Calculated properties

With MS1, we obtain for BiGa₂Sb [Pmm2] (remark: doubtful: it includes the strain energy of another functional's geometry) an energy difference ΔE with respect to the P4̄m2 arrangement having 17% dissimilar-atom pairs of 1.273 meV per atom.